First-principles data

We ran HSE06-D3(BJ)//r²SCAN+rVV10 on the reaction NH3(g) + CH3* → NH2* + CH4(g) (exchange with a surface group; the molecule's H atom bonds to the surface group's C atom, and the rest of the molecule stays on the surface) at a surface In atom next to Ga on otherwise H-covered GaN(0001) (H on three top atoms in four, a neighbouring Ga bears H, 1.05 nm² cell) (remark: not checked against measurements) and found that its activation energy with respect to the adsorbed reactant is 1.55 eV, its apparent activation energy (TS relative to the separated reactants) is -0.36 eV and its reverse barrier from the adsorbed products is 0.81 eV.

We ran rev-vdW-DF2 on Ru(acac)2(CO)2 adsorbed on Ru(0001) precovered with 5.0 H per nm² (1.59 nm² cell, acac: acetylacetonate) (remark: the search may have missed a lower arrangement of the layer) and found that its q_Bader(ads) is -0.89 e, its ΔΦ (after minus before adsorption) is -1.21 eV and its highest harmonic wavenumber of the adsorbate is 3114 cm-1.

We ran r²SCAN+rVV10//rev-vdW-DF2 on the c-C5* → CCCCC* step on the Ir (211) facet (ring-C5: a ring of bare carbon atoms) (remark: the same calculation in rev-vdW-DF2 missed its lab check) and found that its forward barrier E_a,fwd, referenced to the adsorbed reactant is 0.65 eV.

We ran PBE0-D3(BJ)/SMD//B3LYP-D4 on the SiF3-GeH3 + H2O2 reaction in water (Si–Ge bond oxidation, cluster model of SiGe) (3 additional explicit water molecules, 1 M etchant, stepwise oxidation) (remark: this method missed its lab check; the change with temperature is unreliable; ωB97M-V's barriers for Ge and SiGe are far above those from measured etch rates) and found that its log₁₀(k_TST/s⁻¹) per bond (80 °C, [etchant] = 1 M) is 4.4.